| compound | space group | system | theory | remark | result |
|---|---|---|---|---|---|
| monoclinic GaPt2Mg3Ca2 | Cm | - | DFT (r2SCAN) | - | resistivity times mean free path along worst axis 37.5 ×10⁻¹⁶ Ω m² |
| orthorhombic GaPd2Mg | Cmcm | - | DFT (r2SCAN) | - | volume 15.0 Å³ per atom |
| triclinic C18H36B20Cu2 | P-1 | - | r²SCAN+rVV10 | - | formation energy -0.05 eV per atom |
| KAgCr2O7 | Pnma | - | DFT (r2SCAN) | elastically unstable | elastic constant (C11) 46.8 GPa; elastic constant (C12) 28.1 GPa; elastic constant (C13) 15.7 GPa; elastic constant (C22) 76.4 GPa; elastic constant (C23) 17.9 GPa; elastic constant (C33) 39.6 GPa |
| monoclinic Sn2Ni2Y | C2/m | - | DFT (r2SCAN) | - | electrons per atom (filled shells, Y 4d) 2.0; band centre from the Fermi level (filled shells, Y 4d) -2.42 eV; electrons per atom (filled shells, Ni 3d) 8.9; band centre from the Fermi level (filled shells, Ni 3d) -1.81 eV; electrons per atom (filled shells, Sn 5s) 1.4; band centre from the Fermi level (filled shells, Sn 5s) -7.89 eV |
| Ho4NiGa12 | Im-3m | - | DFT (r2SCAN) | - | nearest neighbours (Ni–Ga) 2.44 Å; nearest neighbours (Ga–Ga) 2.78 Å; nearest neighbours (Ho–Ga) 3.00 Å |
| monoclinic Sn5Tl4Sb8Se24 | C2/m | 121Sb Mössbauer spectrum | r²SCAN+rVV10 | - | mean isomer shift against InSb -6.35 mm/s |
| rhombohedral Pb8InK3Rb2 | R-3m | - | r²SCAN + SOC | - | valence spin splitting 0.00 meV; valence spin splitting coefficient α 0.00 eV Å; conduction spin splitting 0.00 meV; conduction spin splitting coefficient α 0.00 eV Å |
| BaSr3Mo4O12 | P4/nmm | - | r²SCAN+U | - | volume 13.2 Å³ per atom |
| orthorhombic RuCaNa2O4 | Imma | - | DFT (r2SCAN) | - | electrons per atom (filled shells, Ru 4d) 6.0; band centre from the valence band top (filled shells, Ru 4d) -3.39 eV; electrons per atom (filled shells, O 2p) 5.1; band centre from the valence band top (filled shells, O 2p) -3.55 eV |
| ThTeS | Pnma | - | r²SCAN+rVV10 | - | distance to the next valence band 0.18 eV |
| orthorhombic Sn2PbSe2S | Fmm2 | - | r²SCAN+rVV10 | - | energy above hull 47 meV/atom; cohesive energy 3.60 eV/atom; density 6.58 g/cm³; formation energy with spin-orbit coupling -0.469 eV/atom |
| tetragonal GaMnIr2 | P4/mmm | - | DFT (r2SCAN) | - | formation energy -0.47 eV per atom |
| cubic FeLaBa2O6 | Fm-3m | - | hybrid DFT (HSE06) | - | sizes of the largest moments within atomic spheres (Fe) 2.81 μB |
| BaSr8In2 | C2/m | - | DFT (r2SCAN) | - | net magnetic moment 0.06 μB per atom |
| Ni2VO3(PO4) | Cm | - | r²SCAN+U | - | nearest neighbours (P–O) 1.53 Å; nearest neighbours (V–O) 1.70 Å; nearest neighbours (Ni–O) 2.00 Å |